DFT results

Formula  Symmetry  Case  Functional  Remark  Result
clean Mo(110)  -  reaction AlEt3 → AlEt2* + Et* (AlEt3 = triethylaluminium), 1.12 nm² cell  RPBE//r2SCAN+rVV10  not checked against measurements  energy change of reaction from isolated reactants to adsorbed products -1.02 eV
polar orthorhombic Hf0.5Zr0.5O2 (space group 29) with cation-site Sr at 3.12% and compensating O vacancies on 1.56% of the O sublattice  -  (001) film at -2% biaxial strain, one quasi-random Zr16Hf15SrO63 cell  HSE06 on r2SCAN+rVV10 geometries  not checked against measurements  computed bandgap energy (counting any defect levels) 5.29 eV
monoclinic HfZrO4  Pc  C atom occupying an O lattice site, polar orthorhombic phase, Hf and Zr in alternate (001) planes, charge +3, spin 1/2, on the O site with 2 Hf and 2 Zr at a mean 2.19 Å, about C1 symmetry, nucleus: Zr with 6 O at 2.06 to 2.19 Å and 1 C at 2.32 Å, 2.32 Å from the atom with the most spin  HSE06  the isotropic part lacks core polarization  Zr-91 spin-dipolar hyperfine constant A_dip (A∥ = A_iso + 2A_dip) -5.83 MHz
Al2O3  -  recoiling O atom, corundum structure, bonded to 4 Al, 190-atom cell at 0 K, kicked about 3° off [0001], 49° from pointing at a bonded neighbour, on a line that passes 0.3 Å from the O atom 4.3 Å ahead  r2SCAN molecular dynamics  this method missed its lab check in oxides; from the kinematics of one head-on collision with a free atom  minimum incident H ion energy to transfer the threshold displacement energy (any surviving defect) 153 eV; minimum incident He ion energy to transfer the threshold displacement energy (any surviving defect) 53.4 eV; minimum incident B ion energy to transfer the threshold displacement energy (any surviving defect) 35.5 eV; minimum incident F ion energy to transfer the threshold displacement energy (any surviving defect) 34.5 eV; minimum incident Ar ion energy to transfer the threshold displacement energy (any surviving defect) 41.9 eV; minimum incident As ion energy to transfer the threshold displacement energy (any surviving defect) 59.0 eV
amorphous SiO2 surface with an OH density of 4.1 nm⁻²  -  reaction O-H* + AlMe2(OiPr) → O-AlMe(OiPr)* + CH4 (AlMe2(OiPr) = isopropoxodimethylaluminium) at a full inhibitor layer of bis(dimethylamino)dimethylsilane (bound by SiMe2(NMe2)2 + H* → SiC4H12N* + C2H7N; 2.1 per nm²), 1.45 nm² cell  optB88-vdW//r2SCAN+rVV10  not checked against measurements; one patch of a glass that a learned potential made; the slab has a lower form  ΔE‡ relative to the separated reactants -0.26 eV; activation energy Ea referenced to the adsorbed state 1.20 eV; ΔETS, inhibited minus uninhibited surface, each at its best site 0.88 eV; energy change of reaction from isolated reactants to adsorbed products -1.87 eV; ΔE_rxn (separated reactants → separated products) -1.88 eV
trigonal Ni2Al3  P-3m1  F interstitial defect  RPBE  not checked against measurements  formation energy above that of the most favorable F site, at the Ni-rich extreme where the formation energy of a native defect falls to zero 0.57 eV; formation energy above that of the most favorable F site, at the Al-rich extreme where the formation energy of a native defect falls to zero 1.46 eV; defect formation energy relative to the lowest-energy F site, with chemical potentials halfway between their extremes 1.02 eV
amorphous InGaZnO4 (cooled at 270 K/ps)  -  O atom (bonded to 3 In and 1 Ga; 3.56 Å from the defect) at interstitial H (charge -1; as a hydroxyl; nearest metals Ga at 2.4 Å, In at 2.5 Å, Zn at 2.6 Å, In at 2.7 Å and Zn at 2.7 Å)  r2SCAN  such values missed their lab check; a learned potential made the glass; it may ionize in a larger cell; metals trap two of the electrons, and in HSE06 such forms are almost never as stable as charge +1; includes a lasting rearrangement of the glass  nuclear quadrupole coupling constant C_Q of ¹⁷O -2.91 MHz; electric field gradient asymmetry parameter 0.32
tetragonal (P42/nmc) ZrO2 with Ga on 3.12% of the cation sites and Ta on 3.12% of the cation sites  -  stress-free, one quasi-random Zr30GaTaO64 cell  r2SCAN+rVV10  not checked against measurements  smallest pseudocubic lattice constant 5.072 Å; intermediate pseudocubic lattice parameter 5.074 Å; maximum pseudocubic lattice parameter 5.206 Å
monoclinic HfO2  -  Ru interstitial defect, net spin 0 μB at charge 0 and 1 μB at charge -1, in a metastable form at charge -1  HSE06  one charge is never the lowest (negative U)  total mass-weighted distortion ΔQ (0/-1) 2.08 amu^½ Å; maximum atomic displacement between charge states 0 and -1 0.10 Å
reactant complex of the gas-phase reaction Hf(CH3)2Cp2 + Si(OH)(OSiH3)3 → Hf(OSi(OSiH3)3)(CH3)2Cp + CpH  -  singlet; second reactant: a molecular model of a lone silanol; surface modeled: silica  ωB97M-V//ωB97X-D3(BJ)  not checked against measurements  enthalpy at 298 K with respect to the infinitely separated reactants -31.6 kJ/mol
inward hopping of H atoms at the RhAl(110) surface with Al/Rh termination  -  1.3 H atoms/nm², from its most stable site up to 2.15 Å deep to that 2.15 to 4.3 Å deep, no tunneling  rev-vdW-DF2 + harmonic transition-state theory  not checked against measurements  log₁₀ k (T = 200 °C, k in s⁻¹) 6.5; log₁₀ k (T = 300 °C, k in s⁻¹) 7.7; log₁₀ k (T = 400 °C, k in s⁻¹) 8.5
the gas-phase dissociative ionization e⁻ + HfF(OH)2 → HfF(OH) + OH⁺ + 2 e⁻  -  -  r2SCAN-D4//ωB97X-D3(BJ)  not checked against measurements  thermodynamic threshold energy at 0 K 18.66 eV